{"formula": "clean AlAs(001)-c(4×4)β", "case": "reaction AsH2C(CH3)3(g) → AsHC(CH3)3* + H* (dissociative adsorption) at the two atoms of one dimer (bare As and bare As), the dimer is the middle one of its block, 1.28 nm² cell", "xc": "HSE06-D3(BJ)//r2SCAN+rVV10", "remark": "not checked against measurements; other bonds change too", "reaction energy (from the separated reactants to the product) [eV]": 0.60}
{"formula": "Zr-doped Al Σ5 (310)[001] symmetric tilt grain boundary (fcc)", "case": "substituting on the most open Al site, one solute atom per 1.01 nm²", "xc": "r2SCAN meta-GGA", "remark": "this method missed its lab check; may depend on the cell's size", "segregation energy from a substitutional site in bulk Al (negative if bound) [eV]": -0.72}
{"formula": "MgAl2O4 spinel", "sg": "Fd-3m", "case": "Cd on Mg's site", "xc": "DD-RSH-CAM", "emission width at 300 K (electron capture at charge +1) [eV]": 0.81}
{"formula": "diamond cubic Si", "sg": "Fd-3m", "case": "Sb on Si's site next to interstitial C, net spin 0 μB at charge +1 and 1 μB at charge 0", "xc": "HISS", "remark": "such values missed their lab check", "emission width at 0 K (electron capture at charge +1) [eV]": 0.06, "emission width at 0 K (hole capture at charge 0) [eV]": 0.16}
{"formula": "perovskite BaTiO3 with 1 C for Ti in 8 formula units", "case": "stress-free, space group R3m, pseudocubic axes a ≤ b ≤ c, single domain at 0 K and fixed strain", "xc": "r2SCAN+rVV10 with PBEsol's Born charges and ε∞", "remark": "this method missed its lab check; functionals give different forms of the perovskite cell; the cell is polar, so this may be a frozen ferroelectric's response", "lowest principal static permittivity": 29.2, "middle principal static permittivity": 49.1, "highest principal static permittivity": 49.1}
{"formula": "phosphosilicate glass with one P to eight Si (modelled as Si32P4O74)", "case": "reaction P-O + HBr → P-Br + H-O of one molecule with one P-O bond, at one 1.55 Å bond picked as typical, with the attacked P bonded to 4 O, and the leaving O to 1 P and 1 Si at an angle of 152° to the bond", "xc": "PBE0-D3(BJ) on r2SCAN+rVV10 geometries", "remark": "the same calculation in r2SCAN+rVV10 missed its lab check on reaction energies; the glass is a bond-switching model", "reaction energy (from the free gas and the empty glass, negative if favourable) [eV]": 1.18}
{"formula": "ZnF2 (110)", "case": "ligand transfer F* + SiHCl(CH3)2 → H* + SiFCl(CH3)2, which hands H to a top Zn atom (originally bonded to 5 F), 1.65 nm² cell", "xc": "r2SCAN+rVV10", "Bader charge of the reacting Zn atom at the transition state [e]": 1.26, "Bader charge of the reacting F atom at the transition state [e]": -0.88, "Bader charge of the reacting Si atom at the transition state [e]": 2.96, "Bader charge of the reacting H atom at the transition state [e]": -0.41}
{"formula": "Gd/Ta-substituted TiO2 with the α-PbO2 crystal structure (1 Ti-site Gd and 1 Ti-site Ta per 16 f.u.)", "case": "lowest arrangement found, stress-free", "xc": "r2SCAN+rVV10", "remark": "this method missed its lab check; the rutile cell can't hold a distortion that may lower it; the α-PbO2-type cell is partly reconstructed; these methods wrongly put other TiO2 phases below rutile; the α-PbO2-type cell's phonons weren't tested", "energy relative to the rutile phase [meV per formula unit]": -57.6}
{"formula": "threefold-coordinated Ga atom with one dangling bond and three As neighbours, near the interface between HfO2 and GaAs(110)", "case": "1.0 Å into the GaAs from interface 1, the upper (110) face of GaAs against HfO2, total charge 0, reaction: Ga• + H2O → Ga-OH + H", "xc": "LC-ωPBE", "remark": "one path at one site in one model; the released atom ends up bonded, not free; may include a change elsewhere in the stack; not checked against measurements", "reverse barrier [eV]": 1.06}
{"formula": "Sn_Co at the CoSi2(111) (Si-terminated)/bilayer-graphene coincidence interface", "case": "one solute atom per 1.10 nm², matched at 3:7 surface cells, rotated by 10.9°, graphene strained by 0.1% and 0.1%", "xc": "r2SCAN+rVV10", "remark": "not checked against measurements; an idealized interface, with no sites tried inside the graphene", "segregation energy from a substitutional site in bulk CoSi2 (negative if bound) (most stable site) [eV]": -2.73}
{"formula": "a single Fe adatom at a close-packed step of Rh(100)", "xc": "transition-state theory on RPBE with PBEsol's prefactor", "remark": "the same calculation in r2SCAN+rVV10 missed its lab check on barriers", "rate per path of hopping on the terrace (25 °C) [s⁻¹]": 0.043, "rate per path of hopping on the terrace (100 °C) [s⁻¹]": 27, "rate per path of hopping on the terrace (250 °C) [s⁻¹]": 42000, "rate per path of hopping on the terrace (400 °C) [s⁻¹]": 2.5e+06}
{"formula": "amorphous In-Ga-Zn-O (In:Ga:Zn = 4:1:1)", "case": "O atom (bonded to 3 In; to 4 In without the defect; 3.34 Å from the defect) at two interstitial H from a split H2 (charge 0; as one H on metal and a hydroxyl; the metals nearest to either H are In at 1.8 Å, In at 2.6 Å, In at 2.6 Å, In at 2.6 Å and In at 2.7 Å)", "xc": "LAK on r2SCAN geometries", "remark": "such values missed their lab check; a learned potential made the glass", "quadrupole coupling C_Q of ¹⁷O [MHz]": 2.23}
{"formula": "wurtzite aluminium nitride", "case": "substitutional Mg on the Al site next to substitutional B on the Al site (Mg_Al–B_Al), charge +1, spin 1, about Cs symmetry", "xc": "r2SCAN on HSE06 geometries", "net spin on all the Al atoms [electrons]": 0.00, "net spin on all the B atoms [electrons]": 0.00, "net spin on all the Mg atoms [electrons]": 0.02, "net spin on all the N atoms [electrons]": 1.99}
{"formula": "nickel disilicide", "sg": "Fm-3m, No. 225", "case": "vacancy-mediated Rh diffusion, on Ni's site, paired with a vacancy of Ni", "xc": "r2SCAN meta-GGA", "remark": "not checked against measurements; an upper bound; activation energies built on it missed their lab check", "migration barrier (in all three dimensions) [eV]": 4.21, "top of the highest hop in which the guest moves (above the lowest guest-vacancy pair) [eV]": 3.66}
{"formula": "zinc blende gallium monoarsenide", "case": "substitutional Au on the Ga site (Au_Ga), net spin 1 μB at charge -1 and 0 μB at charge -2", "xc": "DD-r2SCAN", "remark": "such barriers missed their lab check, and real ones can be far lower", "classical capture barrier from the configuration-coordinate curves (electron capture at charge -1) [eV]": 0.49, "Marcus capture barrier (electron capture at charge -1) [eV]": 0.47, "Marcus capture barrier (hole capture at charge -2) [eV]": 0.95}
{"formula": "SiCl2OC(CH3)(CHC(CH3)(O)) adsorbed on Sc/Si-terminated ScSi(010) (axes c < a < b)", "xc": "r2SCAN+rVV10//rev-vdW-DF2", "remark": "the same calculation in rev-vdW-DF2 missed its lab check", "formation energy (against CH4(g), H2O(g), SiH4(g), HCl(g) and H2(g)) [eV]": -0.11}
{"formula": "amorphous In-Ga-Zn oxide (In:Ga:Zn = 1:4:1)", "case": "O atom (bonded to 1 In, 1 Ga and 1 Zn; 2.58 Å from the defect) at interstitial H (charge -1; as H on metal; nearest metals Ga at 1.6 Å, Zn at 2.7 Å, Ga at 3.1 Å, Ga at 3.2 Å and Zn at 3.3 Å)", "xc": "r2SCAN meta-GGA", "remark": "such values missed their lab check; a learned potential made the glass; usually not the lowest form at this charge", "quadrupole coupling C_Q of ¹⁷O [MHz]": 5.93, "field-gradient asymmetry η": 0.25}
{"formula": "Si-terminated HfSi(210) slab with SiF2 adsorbed (bulk axes b < c < a)", "xc": "RPBE//rev-vdW-DF2", "remark": "the same calculation in rev-vdW-DF2 missed its lab check on binding energies", "harmonic free energy of adsorption at 10 Pa (200 °C) [eV]": -0.06, "harmonic free energy of adsorption at 10 Pa (300 °C) [eV]": 0.20, "harmonic free energy of adsorption at 10 Pa (400 °C) [eV]": 0.45}
{"formula": "W", "sg": "Im-3m", "case": "randomly placed Ni atoms on W sites, 12.0 per 100 lattice sites, atoms at rest, averaged over directions", "xc": "PBEsol + Kubo-Greenwood", "residual resistivity [μΩ cm]": 62.0, "residual resistivity per defect concentration [μΩ cm per % of sites]": 5.2}
{"formula": "hydroxylated w-ZnO(0001) with a bridging OH coverage of 5.6 nm⁻²", "case": "surface Zn atom (bonded to 3 O, and to N of the adsorbate; 1.4 Å below the adsorbate-free surface's top heavy atom) beside intact adsorbed pyridine, coverage 0.92 per nm²", "xc": "PBEsol ΔSCF on r2SCAN+rVV10 geometries", "remark": "the slab has an unscreened polarization field; the slab's own field lowers the top's lines by roughly 0.2 eV against the substrate's; a bond of the surface opens", "core-level Zn 2p3/2 binding-energy shift (relative to the substrate's own line) [eV]": 0.27}
{"formula": "germanium(II) telluride", "sg": "R3m, No. 160", "case": "polar rhombohedral structure, in biaxial tension in (10-10), equal strains in the plane, free along its normal", "xc": "r2SCAN meta-GGA", "remark": "past the first instability in r2SCAN", "lowest phonon frequency (over a small supercell's wavevectors without the translations, negative if imaginary, at 6% biaxial strain) [THz]": 1.21, "lowest phonon frequency (over a small supercell's wavevectors without the translations, negative if imaginary, at 8% biaxial strain) [THz]": 1.11, "lowest phonon frequency (over a small supercell's wavevectors without the translations, negative if imaginary, at 14% biaxial strain) [THz]": 0.48}
{"formula": "bond cleavage in CH3CH2I* to yield CH3CHI* and H* on Ir(111) with an acetylacetonate adlayer of 3.1 ligands nm⁻²", "case": "1.61 nm² cell, acac: acetylacetonate", "xc": "r2SCAN+rVV10//rev-vdW-DF2", "remark": "not checked against measurements; the layer rearranges into a higher form than its reference, and a lower one may exist; the layer rearranges into a lower form than its reference; the layer has a lower arrangement that the search missed; the search may have missed a lower arrangement of the layer", "reaction energy (each species adsorbed separately) [eV]": 0.41}
{"formula": "CuAl2", "sg": "I4/mcm", "case": "free-standing 1.12 nm thick (101) film, 18 atomic layers, both faces Al-terminated and cut 0.34 Å above the next Cu layer, with 4.3 Cl atoms/nm² adsorbed in an ordered layer on the top face, 300 K, current along [1-1-1]", "xc": "PBEsol on rescaled r2SCAN geometries", "remark": "not checked against measurements", "ballistic conductance per width (Fermi level shifted by -0.2 eV) [G₀/nm]": 8.04, "ballistic conductance per width (Fermi level shifted by -0.1 eV) [G₀/nm]": 7.24, "ballistic conductance per width (Fermi level shifted by +0.1 eV) [G₀/nm]": 6.48, "ballistic conductance per width (Fermi level shifted by +0.2 eV) [G₀/nm]": 6.51}
{"formula": "polar o-ZrO2 co-doped on the cation sublattice with La (6.25%) and W (3.12%)", "case": "stress-free, one quasi-random Zr29La2WO64 cell, uniform polarization reversal through the tetragonal structure", "xc": "r2SCAN+rVV10", "volume per cation site (at the transition state) [Å³]": 34.84, "calculated band gap (at the transition state) [eV]": 3.33}
{"formula": "zinc blende indium monophosphide", "case": "P-on-In antisite next to substitutional Mg on the In site (P_In–Mg_In), charge 0, C1 symmetry, local vibrational mode: the 12th highest of 12 found about its light atoms, in a phonon gap", "xc": "r2SCAN meta-GGA", "remark": "its lab check passed, but had no case like this; further local modes may be missing", "harmonic wavenumber [cm-1]": 187}
{"formula": "diamond(100)-(2×1), with one H on each dimer atom, after replacing 15.8 H per nm² by F", "case": "reaction H(surface) + HF(g) → F(surface) + H2(g), 1.01 nm² cell", "xc": "r2SCAN+rVV10", "remark": "this method missed its lab check on metals", "mean reaction energy (from zero up to this coverage) [eV]": 1.00, "mean reaction energy (from 11.9 per nm² up to this coverage) [eV]": 1.35}
{"formula": "bare TiN(111), ending in Ti", "case": "etch step CH3F(g) → CH3 (on 3 Ti) + F (on 3 Ti) (CH3F breaking its C-F bond), 0.93 nm² cell", "xc": "RPBE//r2SCAN+rVV10", "remark": "not checked against measurements; its electronic state is in doubt; r2SCAN+rVV10's magnetism here may be an artefact", "adsorption energy before reaction (negative if bound) [eV]": -0.02, "reaction energy (from the separated reactants to the product) [eV]": -3.62}
{"formula": "gaseous Co(CO)(NO)(N2)", "case": "name: carbonyl(dinitrogen)(nitrosyl)cobalt", "xc": "G0W0@ωB97X-D3(BJ)//ωB97X-D3(BJ)", "remark": "not checked against measurements; spin-contaminated", "binding energy of occupied level 13 (counted from the highest, with levels of like energy grouped) [eV]": 16.0, "binding energy of occupied level 14 (counted from the highest, with levels of like energy grouped) [eV]": 16.1, "binding energy of occupied level 15 (counted from the highest, with levels of like energy grouped) [eV]": 16.7, "binding energy of occupied level 16 (counted from the highest, with levels of like energy grouped) [eV]": 16.9, "binding energy of occupied level 17 (counted from the highest, with levels of like energy grouped) [eV]": 17.4, "binding energy of occupied level 18 (counted from the highest, with levels of like energy grouped) [eV]": 19.2}
{"formula": "amorphous Ga-Zn oxide (Ga:Zn = 1:2)", "case": "O atom (bonded to 1 Ga and 3 Zn at 1.85 to 2.20 Å), defect-free, quenched sample 6", "xc": "r2SCAN with semicore states", "remark": "such values missed their lab check; a learned potential made the glass", "quadrupole coupling C_Q of ¹⁷O [MHz]": -2.83}
{"formula": "Ga vacancy with added 3 H near the interface of SiO2 on the polar faces of GaN", "case": "3.3 Å into the GaN from interface 1, the Ga face, (0001), of GaN against SiO2", "xc": "r2SCAN meta-GGA", "remark": "one site in one model; shallow levels aren't counted", "stable charge across the gap of GaN [e]": 0.00}
{"formula": "gaseous Cr(CO)5(PF3)⁻", "case": "doublet, anion of: pentacarbonyl(trifluorophosphine)chromium", "xc": "ωB97X-D3(BJ)", "zero-point energy [eV]": 1.409}
{"formula": "second transition state in the aqueous cleavage of the Ge-O bond of Ge(OH)3-OSiH3 (a cluster model of SiGe's oxide) by OH⁻", "case": "6 further explicit waters, etchant at 1 mol/L, associative path; at this point: H transfer", "xc": "B3LYP-D4/C-PCM", "Ge-O distance (bond to the leaving group) [Å]": 1.844, "magnitude of the imaginary frequency [cm-1]": 155}